crystal & symmetry & system & method & remark & result & experimental value \\
\hline
In3P2Sb & P2_1, No. 4 & - & PBEsol & - & lattice constant a 4.285 Å; lattice constant b 7.057 Å; lattice constant c 11.40 Å & - \\
SSbSc2 & R-3m, No. 166 & Se-on-S substitution, 1 in 7 & r2SCAN & - & lattice constant a 3.900 Å; lattice constant c 19.59 Å; mean distance from the doped site to its 6 nearest neighbours 2.768 Å; change in volume per atom 1.019 % & - \\
beta-MgMoO4 & - & Si-on-Mg substitution (site 2 of 2), 1 in 4 & r2SCAN & - & lattice constant a 9.901 Å; lattice constant b 9.167 Å; lattice constant c 6.999 Å; mean distance from the doped site to its 6 nearest neighbours 1.809 Å; change in volume per atom -6.650 % & - \\
BeSe17 & P1, No. 1 & - & rev-vdW-DF2 & doubtful & lattice constant a 6.921 Å & - \\
S5TeTi3 & P3m1, No. 156 & Sb-on-Te substitution, 1 in 4 & r2SCAN+D3(BJ) & - & lattice constant a 3.439 Å; lattice constant c 17.78 Å; mean distance from the doped site to its 3 nearest neighbours 2.876 Å; change in volume per atom -0.427 % & - \\
1T'-Te2W & P2_1/m, No. 11 & - & r2SCAN+D3(BJ) & - & lattice constant a 6.270 Å; lattice constant b 3.501 Å; lattice constant c 14.26 Å; density 9.317 g/cm³; mean distance to the nearest neighbour 2.742 Å; β of the conventional cell 90.49 ° & Te2W (orthorhombic, Pmn21): density = 9.49 g/cm³ \\
S2Sn & R-3m, No. 166 & Cr-on-Sn substitution (site 1 of 2), 1 in 12 & r2SCAN+rVV10 & - & lattice constant a 3.660 Å; lattice constant c 52.45 Å; mean distance from the doped site to its 6 nearest neighbours 2.434 Å; change in volume per atom -2.418 % & - \\
PRh4Si & R-3m, No. 166 & Se-on-P substitution, 1 in 4 & r2SCAN & - & lattice constant a 3.940 Å; lattice constant c 19.23 Å; mean distance from the doped site to its 8 nearest neighbours 2.437 Å; change in volume per atom 1.448 % & - \\
In2Pt9Zn & P4/mmm, No. 123 & Cd-on-In substitution, 1 in 4 & r2SCAN & - & lattice constant a 3.980 Å; lattice constant c 11.88 Å; mean distance from the doped site to its 12 nearest neighbours 2.837 Å; change in volume per atom -0.130 % & - \\
Cd3Te7Zn4 & P1, No. 1 & - & r2SCAN & - & lattice constant a 4.441 Å; lattice constant b 7.706 Å; lattice constant c 13.42 Å & - \\
Al2Cu9Y3 & C2/m, No. 12 & - & r2SCAN & - & lattice constant a 13.25 Å; lattice constant b 8.531 Å; lattice constant c 4.159 Å & - \\
NbRuCu & I4mm & - & r2SCAN & - & lattice constant a 3.245 Å; lattice constant c 8.284 Å & - \\
Al2AuSc3 & - & (110)-oriented film, about 10 Å thick & PBEsol & - & lattice constant a 4.801 Å; lattice constant b 9.826 Å; mean distance to the nearest neighbour 2.840 Å; height between the outermost atoms 7.684 Å & - \\
Cd3O4Zn & Pmn2_1, No. 31 & Au-on-Cd substitution (site 1 of 2), 1 in 12 & r2SCAN & - & lattice constant a 7.184 Å; lattice constant b 6.013 Å; lattice constant c 5.562 Å; mean distance from the doped site to its 4 nearest neighbours 2.358 Å; change in volume per atom -0.029 % & - \\
TiPd2 & I4/mmm & - & r2SCAN & - & lattice constant a 3.251 Å; lattice constant c 8.674 Å & a = 3.24, c = 8.48 Å (MoSi2 type) \\
Hf3MgPd12 & P4/mmm, No. 123 & Au-on-Pd substitution (site 1 of 5), 1 in 24 & r2SCAN & - & lattice constant a 3.982 Å; lattice constant c 15.83 Å; mean distance from the doped site to its 12 nearest neighbours 2.824 Å; change in volume per atom 0.290 % & - \\
CrFeNi6 & P4/mmm, No. 123 & Pt-on-Ni substitution (next to 2 Cr, 2 Fe and 8 Ni), 1 in 24 & r2SCAN & - & lattice constant a 3.548 Å; lattice constant c 7.095 Å; mean distance from the doped site to its 12 nearest neighbours 2.556 Å; change in volume per atom 1.684 % & - \\
Ba2LaO6Ta & R-3, No. 148 & Zr-on-La substitution, 1 in 4 & r2SCAN & - & lattice constant a 6.068 Å; lattice constant c 14.75 Å; mean distance from the doped site to its 6 nearest neighbours 2.182 Å; change in volume per atom -3.183 % & - \\
CsI6In2La & R3, No. 146 & Cd-on-In substitution (site 1 of 2), 25% Cd & r2SCAN & - & lattice constant a 8.678 Å; lattice constant c 22.75 Å; mean distance from the doped site to its 6 nearest neighbours 3.305 Å; change in volume per atom -4.197 % & - \\
InLu2Ni2 & P4/mbm, No. 127 & Hg-on-In substitution, 1 in 6 & r2SCAN & - & lattice constant a 7.242 Å; lattice constant c 3.530 Å; mean distance from the doped site to its 14 nearest neighbours 3.167 Å; change in volume per atom -0.228 % & - \\
antiperovskite Sc3InN & Pm-3m & Be substituting for In, 1 in 8 & r2SCAN & - & lattice constant a 4.450 Å; mean distance from the doped site to its 12 nearest neighbours 3.090 Å; change in volume per atom -0.918 % & - \\
fluorite-type Al2Pt & Fm-3m, No. 225 & Ti-on-Pt substitution, 1 in 8 & r2SCAN & - & lattice constant a 5.958 Å; mean distance from the doped site to its 8 nearest neighbours 2.730 Å; change in volume per atom 2.756 % & - \\
Se2Te4Zr3 & P-3m1, No. 164 & Ta-on-Zr substitution (next to 6 Te), 1 in 12 & r2SCAN+D3(BJ) & - & lattice constant a 3.878 Å; lattice constant c 19.74 Å; mean distance from the doped site to its 6 nearest neighbours 2.818 Å; change in volume per atom -1.393 % & - \\
monoclinic ZrO2 & P21/c & Si substituting for O (3-fold site), 1 in 16 & HSE06 & - & lattice constant a 5.207 Å; lattice constant b 5.295 Å; lattice constant c 5.324 Å; mean distance from the doped site to its 3 nearest neighbours 2.287 Å; change in volume per atom 2.893 % & - \\